DFT results

[r2SCAN] NiCuAl2 (No. 65): density = 5.96 g/cm³, energy above competing phases = 19 meV/atom, cohesive energy = 4.40 eV/atom, states at Fermi level = 0.22 per eV per atom
[optB86b-vdW] 1T-ZrSe2 (No. 164): density = 5.49 g/cm³, energy above competing phases = -89 meV/atom [expt.: density 5.48 g/cm³ (hexagonal)]
[r2SCAN] Li2HfN2 (No. 166): density = 7.14 g/cm³, energy above competing phases = 365 meV/atom, cohesive energy = 4.81 eV/atom
[r2SCAN] K2Be2O3 (No. 14): density = 2.15 g/cm³, energy above competing phases = 61 meV/atom, cohesive energy = 4.80 eV/atom
[r²SCAN+rVV10] RbOs2P2 (No. 139): density = 8.38 g/cm³, energy above competing phases = -17 meV/atom, cohesive energy = 5.45 eV/atom, states at Fermi level = 0.42 per eV per atom
[r2SCAN] LaAsS (No. 62): density = 5.67 g/cm³, energy above competing phases = -90 meV/atom, cohesive energy = 5.15 eV/atom, states at Fermi level = 0.00 per eV per atom
[r²SCAN+D3] PBr3Cl14 (R3): density = 2.42 g/cm³
[r2SCAN] MgBe3SiC3 (No. 11): density = 2.83 g/cm³, energy above competing phases = 44 meV/atom, cohesive energy = 5.27 eV/atom